Calculated properties

crystal	case	functional	remark	result
SiCl₄* → SiCl₃* + Cl* on the Ni-terminated (100) surface of δ-Ni₂Si (b < a < c setting) with 2.9 CH₂CHCH₂/nm² preadsorbed	in-plane cell area 1.05 nm²	RPBE//rev-vdW-DF2	the layer rearranges into a higher form than its reference, and a lower one may exist; the reactant is unbound in this method, so this means little	activation barrier from the adsorbed reactant 1.84 eV
short-circuited metal-ferroelectric-metal capacitor of P4mm PbTiO₃(001) with RuO₂-terminated SrRuO₃(001) as the metal	17-cation-plane film, PbO termination, cubic perovskite SrRuO₃ electrodes coherently strained to the film, sharp single-domain model, top terminal cation plane fully Ca-substituted, polarization pointing up, toward the top interface	PBEsol with a finer k-mesh on r2SCAN+rVV10 geometries	the same calculation in HSE06 missed its lab check; sensitive to spin; a band edge is near the Fermi level in r2SCAN+rVV10, so carriers may spill into the film	electron barrier (interface that the polarization points away from) 0.98 eV; electron barrier (interface that the polarization points toward) -0.11 eV; hole barrier (interface that the polarization points away from) 0.64 eV; hole barrier (interface that the polarization points toward) 1.73 eV